Computed values

HSE06 with independent particles, at 589 nm run on BaCa2(AsO4)2 in R-3, wavelength: 589 finished: refractive index n at 589 nm from the HSE06 band structure (below the direct band gap) = 1.77, optical birefringence at λ = 589 nm calculated from HSE06 bands (provided ħω is below the direct bandgap) = 0.002
r²SCAN run on Ge₄O₉Ra (112̄1) in P321 finished: surface energy per unit area = 0.93 J/m²